Computed values

| Crystal | System | Theory | WBI of the Bi–O(hydroxide) bond | Lowest Wiberg index between bismuth and an aqua ligand | Maximum Bi–OH₂ Wiberg bond index |
|---|---|---|---|---|---|
| aqueous-phase [Bi(OH)(H2O)5]2+ | pentagonal pyramidal, singlet | ωB97M-V/SMD//B3LYP-D4 with no outer waters | 0.75 | 0.22 | 0.24 |